Computed values

| crystal | case | method | remark | total electron-impact ionization cross section at 50 eV [Å²] | total electron-impact ionization cross section at 70 eV [Å²] | total electron-impact ionization cross section at 100 eV [Å²] | total electron-impact ionization cross section at 200 eV [Å²] | total electron-impact ionization cross section at 500 eV [Å²] | total electron-impact ionization cross section at 1000 eV [Å²] |
|---|---|---|---|---|---|---|---|---|---|
| gaseous CoCp(py) | name: (cyclopentadienyl)(pyridine)cobalt | binary-encounter-Bethe (BEB) theory on Hartree-Fock orbitals with an ωB97M-V threshold | not checked against measurements | 24.3 | 26.2 | 26.1 | 21.7 | 13.3 | 8.23 |
| gaseous HfF2(NH2) | name: amidodifluorohafnium | binary-encounter-Bethe (BEB) theory on G0W0 levels//ωB97X-D3(BJ) | not checked against measurements | 8.67 | 9.47 | 9.56 | 8.11 | 5.05 | 3.14 |